DFT results

Sr3InO (strontium indium oxide) (space group P63/mmc) was studied in r2SCAN+rVV10, where its normalized volume derivative of the magnetic moment, (V/M)(dM/dV) equals 1.12 and its bulk modulus B equals 35.1 GPa.
Within r2SCAN, Sc5Te2 (space group Cmcm) is found to have a normalized volume derivative of the magnetic moment, (V/M)(dM/dV) of 2.68 and a bulk modulus B of 69.3 GPa.
CaFe2Si4O12 (space group C2) was studied in r2SCAN+U, where its normalized volume derivative of the magnetic moment, (V/M)(dM/dV) equals 0.06 and its bulk modulus B equals 118 GPa.
MnRh6Sn (space group P4/mmm) was studied in r2SCAN, where its normalized volume derivative of the magnetic moment, (V/M)(dM/dV) equals 0.83 and its bulk modulus B equals 222 GPa.
intermetallic LaY12Co6 (space group Im-3) was studied in r2SCAN, where its normalized volume derivative of the magnetic moment, (V/M)(dM/dV) equals 2.84 and its bulk modulus B equals 40.8 GPa.
intermetallic La2CoRu3Ga4 (space group P-4m2) was studied in r2SCAN, where its normalized volume derivative of the magnetic moment, (V/M)(dM/dV) equals 6.58 and its bulk modulus B equals 96.0 GPa.
Within r2SCAN, CrPd3Pt4 (space group I4/mmm) is found to have a normalized volume derivative of the magnetic moment, (V/M)(dM/dV) of 0.95 and a bulk modulus B of 220 GPa.
Ni6SnTe2 (space group I4mm) was studied in r2SCAN, where its normalized volume derivative of the magnetic moment, (V/M)(dM/dV) equals 8.02 and its bulk modulus B equals 120 GPa.
LaFe12B6 (lanthanum iron boride) (space group R-3m) was studied in r2SCAN, where its normalized volume derivative of the magnetic moment, (V/M)(dM/dV) equals 1.13 and its bulk modulus B equals 160 GPa.
CoNi (space group P4/nmm) was studied in r2SCAN, where its normalized volume derivative of the magnetic moment, (V/M)(dM/dV) equals 0.52 and its bulk modulus B equals 219 GPa.
Within r2SCAN, Fe2CoSnC (iron cobalt tin carbide) (space group Cmmm) is found to have a normalized volume derivative of the magnetic moment, (V/M)(dM/dV) of 1.29 and a bulk modulus B of 170 GPa.
intermetallic MnCuAu5 (space group P4/mmm) was studied in r2SCAN, where its normalized volume derivative of the magnetic moment, (V/M)(dM/dV) equals 0.20 and its bulk modulus B equals 135 GPa.
Within r2SCAN, intermetallic CaSc2Mg (space group P4mm) is found to have a normalized volume derivative of the magnetic moment, (V/M)(dM/dV) of 0.39 and a bulk modulus B of 38.0 GPa.
Within r2SCAN, Zr2CrNiIr2Al2 (space group P-4m2) is found to have a normalized volume derivative of the magnetic moment, (V/M)(dM/dV) of 0.98 and a bulk modulus B of 176 GPa.
FeNi4Pt4 (space group I4/mmm) was studied in r2SCAN, where its normalized volume derivative of the magnetic moment, (V/M)(dM/dV) equals 0.67 and its bulk modulus B equals 226 GPa.
Ti2Co2Ir2ZnAl (space group P-4m2) was studied in r2SCAN, where its normalized volume derivative of the magnetic moment, (V/M)(dM/dV) equals 1.89 and its bulk modulus B equals 202 GPa.